* Rb2Cu3CrF12 in C2/m: r2SCAN+U formation energy -2.41 eV/atom
* ScHf₂Ir₉ in #123: r²SCAN formation energy -0.78 eV/atom
* W₂CoNiP₄ in #164: r²SCAN formation energy -0.51 eV/atom
* Sr3Au2In in P4/mmm: r²SCAN formation energy -0.68 eV/atom
* RbBeAs in C2/m: r2SCAN+rVV10 formation energy -0.56 eV/atom
* Ba₇Ga₄Sb₉ in #59: r2SCAN+rVV10 formation energy -0.97 eV/atom
* KYCdCl6 in P-31c: r2SCAN+rVV10 formation energy -2.20 eV/atom
* SrGaN in #129: r²SCAN formation energy -0.72 eV/atom
* Cs₂PbNp₂Se₆ in #12: r2SCAN+rVV10 formation energy -1.47 eV/atom
* Na2FeRuO6 in P21/c: r2SCAN+U formation energy -1.41 eV/atom
* SrCuGa in #198: r²SCAN formation energy -0.34 eV/atom
* Ce₃ThU₂N₆ in #12: r²SCAN formation energy -1.65 eV/atom